First-principles data

PBEsol gives MnCo6Pt [P4/mmm] (+2% uniaxial strain along [110]) (remark: doubtful) a strain averaged over the two transverse directions of -0.469 %.
r²SCAN predicts that beta-Li2SO4 [P2_1/c, no. 14] (-0.75% uniaxial strain parallel to [010]) has a strain averaged over the two transverse directions of 0.253 %.
PBE predicts that wurtzite ZnO [P6_3mc, no. 186] (-1% uniaxial strain parallel to [11-20]) has a strain averaged over the two transverse directions of 0.350 %.
PBE gives rhombohedral Zr3Ti4N7 [R3m, no. 160] (-1.5% uniaxial strain parallel to [0001]) a strain averaged over the two transverse directions of 0.433 %.
rev-vdW-DF2 predicts that Ge2As2Te5 [P-3m1] (+1% uniaxial strain along [11-20]) has a strain averaged over the two transverse directions of -0.309 %.
r²SCAN predicts that tetragonal RbAu4In2 [I4/mcm, no. 140] (+0.8% uniaxial strain parallel to [001]) has a strain averaged over the two transverse directions of -0.396 %.
PBE+D3(BJ) gives t-Te (+1% uniaxial strain parallel to [1-100]) a strain averaged over the two transverse directions of -0.273 %.
PBE predicts that GeSi6C6Sn [R3m] (-1% uniaxial strain along [11-20]) has a strain averaged over the two transverse directions of 0.180 %.